DFT results

Formula; Symmetry; Case; Theory; Remark; Result
Sc3CoIn2(1 1 0); P4/mmm; film thickness 9.0 Å; DFT (LDA); doubtful: it includes the strain energy of another functional's geometry; surface energy per unit area 1.40 J m⁻²
Ni5SnSe2; Fmmm; -; PBEsol+DMFT; -; "largest persistent d-electron local moment in the paramagnet 0.103 Bohr magnetons; largest instantaneous d-shell moment m_inst 1.020 Bohr magnetons; ratio of the quasiparticle effective mass to the band mass 1.426"
Sc4Co(1 0 1); I4/m; film thickness 11.9 Å; DFT (LDA); -; work function φ 3.11 eV
Sn2PtSe6; P-31m; atomically thin sheet, N = 2 layers; optB88-vdW; -; E_vac − E_VBM 5.97 eV